Computed values

* hexagonal Al6Ga2Mn [P-62m], uniaxial [0001] strain of +2%, laterally clamped: DFT (PBEsol) (remark: doubtful) average DOS within approximately ±0.2 eV of the Fermi level 0.363 states/eV per atom